amorphous In-Ga-Zn oxide (In:Ga:Zn = 2:3:1), O atom (bonded to 1 In, 1 Ga and 1 Zn; 3.34 Å from the defect) at interstitial H (charge -1; as a hydroxyl; nearest metals Ga at 2.5 Å, In at 2.5 Å, Ga at 2.6 Å, Ga at 3.0 Å and Ga at 3.0 Å) | HSE06 on r2SCAN geometries (remark: such values missed their lab check; a learned potential made the glass; it may ionize in a larger cell; metals trap two of the electrons, and in HSE06 such forms are almost never as stable as charge +1; the sign means little, as η is near 1) | ¹⁷O quadrupolar coupling constant C_Q 3.72 MHz
In3Te4 (space group R-3m), r2SCAN structure | LAK + Boltzmann transport with a constant mean free path (remark: the same calculation in r2SCAN missed its lab check; without dispersion, so weakly bound layers or chains may lie too far apart; so anisotropic that a polycrystal's value can lie far from the mean) | 295 K ordinary Hall coeff. (low field, B along a, − for electrons, + for holes) -32.6 ×10⁻¹⁰ m³/C | ordinary Hall resistivity per unit field ρ_H/B at 295 K for weak B along c (negative for electron-like conduction) -14.6 ×10⁻¹⁰ m³/C | direction-averaged ordinary low-field Hall coefficient R_H at 295 K (negative for electrons) -26.6 ×10⁻¹⁰ m³/C
Si-I, Ga at a substitutional site | DD-RSH-CAM | shortest Ga–Si bond length, q = 0 2.38 Å | displacement of Ga from the lattice site in charge state 0 0.02 Å
HfO2 (space group Pca2_1, orthorhombic), Al-H pair (Al_Hf–H_i), minimum-energy configuration at every charge state | HSE06 (remark: not checked against measurements) | lowest eigenvalue of the elastic dipole tensor in charge state -2, with the Fermi level at the VBM (positive for lattice expansion) -4.1 eV | middle of the three eigenvalues of the elastic dipole P, charge state q = -2, Fermi level pinned at the VBM, P > 0 for expansion -0.5 eV | largest eigenvalue of the defect force-dipole tensor at charge -2, with the Fermi level at the valence band edge (positive when the defect expands the lattice) 11.8 eV
MoBr4* + BH2* → MoBr3* + BH2Br* on Mo(110) | rev-vdW-DF2 (remark: this method missed its lab check; only an estimate, as no saddle converged; a reactant or product has no intact minimum; further bonds break past the saddle) | ΔE‡ from the separately adsorbed reactants 0.68 eV
gaseous C2F4⁻, doublet, anion of: tetrafluoroethylene | ωB97X-D3(BJ) (remark: the ion is at best metastable) | carbon–fluorine bond length 1.389 Å | R_C–C 1.475 Å
perovskite BaTiO3 with 2 Ti replaced by Sn in a supercell of 8 formula units, one quasirandom supercell, relaxed to zero stress, Cm, pseudocubic axes chosen so that a ≤ b ≤ c | r2SCAN+rVV10 (remark: not checked against measurements; includes local shifts around the defects) | average polar displacement of Ti along a 0.070 Å | average polar shift of Ti in the b direction 0.070 Å | mean polar off-centring of titanium along the c axis 0.150 Å
reaction [La(H2O)9]³⁺ + C2H6O7P2²⁻ ⇌ [La(C2H6O7P2)(H2O)6]⁺ + 3 H2O in aqueous solution, ligand, in any protonation state: 1-hydroxyethane-1,1-diphosphonate | r2SCAN-D4/SMD//B3LYP-D4 with 12 explicit outer waters (remark: the same calculation in ωB97M-V/SMD missed its lab check; the method's mean absolute error on like measurements is 1.9 log units) | log10 of the stability constant at 25 °C 8.9
gas-phase dissociative electron attachment e⁻ + ZnCl2(PMe3) → ZnCl2⁻ + PMe3 | ωB97M-V//ωB97X-D3(BJ) (remark: not checked against measurements) | reaction threshold energy from thermochemistry at 0 K -0.09 eV
fragmentation of gaseous GeF(OH) into GeF and OH⁻ upon electron capture | CCSD(T)//ωB97X-D3(BJ) (remark: not checked against measurements) | reaction threshold energy from thermochemistry at 0 K 2.88 eV
amorphous In-Ga oxide (In:Ga = 3:1), O atom (bonded to 4 In; 2.14 Å from the defect) at interstitial H (charge -1; as H on metal; nearest metals Ga at 1.5 Å, In at 2.3 Å, In at 2.5 Å, In at 3.3 Å and Ga at 3.4 Å) | r2SCAN (remark: such values missed their lab check; a learned potential made the glass; usually not the lowest form at this charge; includes a lasting rearrangement of the glass) | ¹⁷O quadrupolar coupling constant C_Q -2.58 MHz | η (EFG) 0.65
α-cristobalite SiO2(101) with surface densities of 2.4 × 10^14 cm⁻² OSiMe3 and 2.4 × 10^14 cm⁻² OH, etch step (*O)Si(CH3)3 + FNO(g) → (*O)SiF(CH3)2 + CH3(NO)(g) (FNO replacing CH3), cell area 1.63 nm² | r2SCAN+rVV10 | Bader charge of the reacting Si atom at the transition state 3.05 e | Bader charge of the reacting C atom at the transition state -0.45 e | Bader charge of the reacting F atom at the transition state -0.78 e | Bader charge of the reacting N atom at the transition state 0.73 e
Ir (space group Fm-3m, cubic), unsupported (110) film with a thickness of 1.36 nm, made, thickness of 10 atomic planes | PBEsol + non-self-consistent spin-orbit coupling on rescaled r2SCAN geometries | electronic density of states at the Fermi energy, N(E_F) 1.23 states/(eV atom)
single Ir atom adsorbed on Cu(111) at a biaxial strain of −1.5% | transition-state theory on PBEsol with r2SCAN+rVV10's prefactor (remark: not checked against measurements; only a scale, as the barrier is under 3 kT) | k_hop per path along the easiest direction (T = 250 °C) 2.3e+11 s⁻¹ | k_hop per path along the easiest direction (T = 400 °C) 3.7e+11 s⁻¹
wurtzite GaN:Zr with 18.8% cation-site substitution and 6.25% of cation sites vacant for charge compensation, unstressed single-domain crystal, disorder represented by a single Ga36Zr9N48 quasirandom cell | PBEsol (remark: not checked against measurements) | stiffness matrix element C11 253 GPa | stiffness matrix element C12 117 GPa | stiffness matrix element C13 94 GPa | stiffness matrix element C33 273 GPa | stiffness matrix element C44 67 GPa
dissociation of adsorbed SiH2N(CH3)2 into adsorbed N(CH3)2 and SiH2 on Si-terminated C49 TiSi2(021) (lattice parameters a < c < b) | optB88-vdW//rev-vdW-DF2 (remark: not checked against measurements) | energy of reaction with all species adsorbed separately -0.32 eV
a regular Si-O bond near the interface of SiO2 on the polar faces of GaN, 1.3 Å into the amorphous SiO2 from interface 1, the Ga face, (0001), of GaN against SiO2, total charge 0, reaction: Si-O + H2O → Si-OH + H-O | RPBE (remark: one path at one site in one model; an end point may not be fully relaxed; the products have a lower arrangement; not checked against measurements) | ΔE_FS vs. neutral site + H2O(g) -0.49 eV
Al-substituted anatase TiO2 with 2 Al on the Ti sublattice and 1 vacancy on the O sublattice per 8 f.u., lowest arrangement found, (101) film at -2% biaxial strain, space group P-1, the ideal anatase cell's axes | PBEsol on r2SCAN+rVV10 geometries (remark: not checked against measurements; the anatase cell is partly reconstructed; functionals give different space groups; for one orientation of the dopants) | mean Born dynamical charge of oxygen in the a direction -2.50 e | site-averaged b-axis Born effective charge of oxygen -2.46 e | mean oxygen Born dynamical charge along c -2.49 e
gaseous dichlorosilane (SiH2Cl2), Cl atom (bonded to Si; one of 2 alike), isolated molecule | r2SCAN+rVV10 | chlorine–silicon bond length 2.04 Å
Ta(CH3)3Cl surface species on an Al3Ta(110) slab with aluminum termination | rev-vdW-DF2 (remark: this method missed its lab check) | E_f (vs. Ta(s), CH4(g), HCl(g), H2(g)) 0.12 eV
the gas-phase dissociative ionization e⁻ + FeO(OH)2 → Fe(OH)2 + O⁺ + 2 e⁻ | r2SCAN-D4//ωB97X-D3(BJ) (remark: not checked against measurements; the double hybrid and the other functionals disagree) | reaction threshold energy from thermochemistry at 0 K 17.57 eV
Br⁻ formation from gaseous CaBr2 by electron-induced ion-pair dissociation, leaving CaBr⁺ | CCSD(T)//ωB97X-D3(BJ) (remark: not checked against measurements) | reaction threshold energy from thermochemistry at 0 K 7.15 eV
4H-SiC (space group P63mc), interstitial O, 4H polytype, charge -1, spin 1/2, about Cs symmetry, nucleus: C with 4 Si at 1.86 to 1.87 Å, 1.86 Å from the atom with the most spin, mean of 2 alike | r2SCAN on HSE06 geometries (remark: this charge is never the stable one; probably depends on the cell's size; in a test radical the isotropic part was over 25% off the all-electron value) | isotropic ¹³C hyperfine coupling constant 36.0 MHz | dipolar part of the ¹³C hyperfine interaction, (A∥ − A_iso)/2 0.90 MHz
ZrO2 + 6.25 at.% Si (cation basis), orthorhombic Pbca, antipolar, epitaxially strained to the (001) plane of the polar phase at +3% biaxial strain, in its own lowest-energy orientation, single Zr30Si2O64 SQS | r2SCAN+rVV10 | V/N_cation 34.77 Å³ | σ_in-plane, mean (+ tensile, − compressive) 10.3 GPa